DFT results

monoclinic hafnia, Ca-on-Hf substitution neighboring a C-on-O substitution, charge-state-specific ground-state geometry; DFT-HSE06 (remark: the pair may not be bound; its two charges lie on unlike sites or axes; not checked against measurements); (-/3-) thermodynamic transition level above the valence band edge: 3.76 eV; pressure derivative of the (-1/-3) level position above the valence-band maximum: 17 meV/GPa; pressure coefficient of EC − ε(-1/-3): -17 meV/GPa
α-cristobalite SiO2(101) with 4.9 single silanols per nm², band of the O-H stretch of weakly hydrogen-bonded OH bonded to Ru and Si (one mode per cell) at the reacting site after the step O-H* + Ru(EtCp)(dmpd) → O-Ru(dmpd)* + EtCpH (dmpd = 2,4-dimethylpentadienyl), 1.6 nm² cell; rev-vdW-DF2 (remark: not checked against measurements; the product may have lower forms); per-cell infrared absorption intensity for light polarized normal to the surface: 5.5 km/mol
amorphous ternary oxide containing indium and gallium in a mole ratio of 1 to 2, O atom (bonded to 2 In and 1 Ga; 3.30 Å from the defect) at an O vacancy (charge +2; the missing O was bonded to 2 In and 1 Ga; nearest metals Ga at 2.2 Å, In at 2.5 Å, Ga at 2.5 Å, In at 2.9 Å and In at 3.5 Å); HSE06 on r2SCAN geometries (remark: such values missed their lab check; a learned potential made the glass); ¹⁷O C_Q: 3.97 MHz
the reaction CH3OH* → CH3O* + H* on Ir(211) precovered with 1.6 (Cp) per nm², 1.82 nm² cell; r2SCAN+rVV10//rev-vdW-DF2 (remark: the same calculation in rev-vdW-DF2 missed its lab check on clean surfaces' barriers); forward activation barrier from the adsorbed reactant: 0.57 eV; reverse barrier height, Eb,rev, from products at infinite separation on the surface: 1.43 eV
c-indium(III) oxide, In vacancy neighboring a Mg-on-In substitution, 6-fold O-coordinated In site (mean distance 2.18 Å) and 6-fold O-coordinated In site (mean distance 2.19 Å), total magnetic moment 3 μB for q = +1 and 2 μB for q = 0; HISS (remark: the same atoms are lower as another defect; the host also self-traps holes; from an extrapolated curve; such barriers missed their lab check, and real ones can be far lower); classical h⁺ capture barrier (CCD curve crossing, q_initial = 0): 0.00 eV
single S adatom on the Mg(0001) surface; transition-state theory on PBEsol with r2SCAN+rVV10's prefactor (remark: the same calculation in r2SCAN+rVV10 missed its lab check on barriers); site-to-site jump frequency per path along the easiest direction at 25 °C: 3.5e+08 s⁻¹; site-to-site jump frequency per path along the easiest direction at 100 °C: 2.4e+09 s⁻¹; site-to-site jump frequency per path along the easiest direction at 250 °C: 2.2e+10 s⁻¹; site-to-site jump frequency per path along the easiest direction at 400 °C: 7.5e+10 s⁻¹
zinc-blende GaP (F-43m), Mn on Ga's site, charge 0, spin 2, about C3v symmetry, nucleus: P with 3 Ga at 2.34 to 2.35 Å and 1 Mn at 2.40 Å, 2.4 Å from the atom with the most spin, mean of 3 alike; PBEsol on HSE06 geometries (remark: the isotropic part lacks core polarization; in a test radical the isotropic part was over 25% off the all-electron value); isotropic component of the phosphorus-31 hyperfine tensor: -0.76 MHz; axial hyperfine parameter b of phosphorus-31 (with A∥ = a + 2b): -2.79 MHz
the reaction Mo((CH3)3CN)2(N(CH3)2)2* → Mo((CH3)3CN)2(N(CH3)2)* + N(CH3)2* on Si-terminated tetragonal MoSi2(112) precovered with 4.8 H per nm², 1.65 nm² cell; harmonic transition-state theory on r2SCAN+rVV10//rev-vdW-DF2 (remark: the same calculation in rev-vdW-DF2 missed its lab check on clean surfaces' barriers; may be too fast, as any rise to the separated fragments isn't counted); log₁₀ of the forward rate constant kf (s⁻¹) at 200 °C: 10.1; log₁₀ of the forward rate constant kf (s⁻¹) at 300 °C: 10.7; log₁₀ of the forward rate constant kf (s⁻¹) at 400 °C: 11.1; log10 of the reactive uptake coefficient at 300 °C, excluding site blocking by the layer: 0.0
Ta(NH)I3_ad + H_ad → Ta(NH)I2_ad + HI_ad on TaN(10-11) (ε phase, N-terminated); optB88-vdW//rev-vdW-DF2 (remark: the same calculation in rev-vdW-DF2 missed its lab check; a pose with a barely broken bond is lower; the barrier may be far too high, as the path may not begin at the reactant's lowest pose); activation energy Ea (reference: reactants adsorbed separately): 2.59 eV
amorphous InGaZnO_x (In/Ga/Zn molar ratio 3/1/1), O atom (bonded to 4 In; 2.64 Å from the defect) at an O vacancy holding one H (charge +1; as H on metal; the missing O was bonded to 3 In and 1 Zn; nearest metals In at 2.1 Å, In at 2.2 Å, Zn at 2.6 Å, In at 2.7 Å and Zn at 2.9 Å); DFT-r2SCAN (remark: not checked against measurements; a learned potential made the glass; without the cell's charged background, about 0.2 eV higher per unit of positive charge; with the core hole its sign may differ); initial-state ΔBE(O 1s) vs. the O mean in the defect-free film: 0.52 eV; ΔEB(O 1s, initial state) with respect to the same site in the defect-free cell: 0.23 eV
chlorinated α-Al2O3(0001), with 5.1 terminal Cl and 5.1 bridging OH per nm², Ti atom (in C9H21O3Ti; bonded to 3 O, and to 3 O of the surface) of the adsorbed product of the step O-H* + Ti(OiPr)4 → O-Ti(OiPr)3* + iPrOH, coverage 0.73 per nm²; r2SCAN on r2SCAN+rVV10 geometries (remark: the product may have lower forms); atoms-in-molecules (AIM) charge on Ti in the ground state: 2.24 e
zinc-blende gallium antimonide (F-43m), vanadium-on-Ga substitution, μi = μi(pure element) for every species; DFT-HSE06 (remark: an unsure finite-size correction; a hybrid suits this metal reservoir poorly; not checked against measurements); formation energy with the Fermi level at midgap: 0.72 eV; energetically most favorable charge state, Fermi level halfway between VBM and CBM: 0.00 e; formation energy at the VBM for charge state 0: 0.72 eV; formation energy at the VBM for charge state -1: 1.33 eV
the gas-phase dissociation VPhCl3 → VPhCl2 + Cl; r2SCAN-D4//ωB97X-D3(BJ) (remark: not checked against measurements); dissociation energy at 0 K: 3.75 eV
tantalum monocarbide (Fm-3m), free-standing (100) nanofilm (thickness 0.45 nm), thickness of 2 atomic planes; DFT-r2SCAN; electronic density of states at the Fermi energy, N(EF): 0.363 states/(eV atom)
clean GaN(10-10) surface, ordered monolayer of the carboxylic acid C12H22O2 (R-COOH → RCOO* + H*, R = undec-10-enyl, H* on a surface anion), Γ = 3.04 molecules nm⁻², 1/cell; rev-vdW-DF2 (remark: not checked against measurements); per-molecule reaction energy ΔEr (from the uncoated surface and gaseous reactant, ΔEr < 0 favorable): -4.18 eV; areal reaction energy ΔE/A (uncoated surface and gas as reference, ΔE < 0 favorable): -12.7 eV/nm²
hydroxylated anatase TiO2(001) slab with 4.7 terminally bound OH per nm² of surface, Si atom (in C4H12NSi; bonded to 2 H and N, and to O of the surface) of the adsorbed product of the step O-H* + SiH2(NEt2)2 → O-SiH2(NEt2)* + HNEt2, surface coverage 0.78 nm⁻²; r2SCAN+rVV10 (remark: the real surface's full reconstruction is left out; the product may have lower forms); internuclear distance of the silicon-hydrogen bond: 1.48 angstrom; internuclear distance of the silicon-nitrogen bond: 1.69 angstrom; Si–O(surf) bond length: 1.68 angstrom; height above the topmost non-hydrogen atom of the adsorbate-free surface: 1.7 angstrom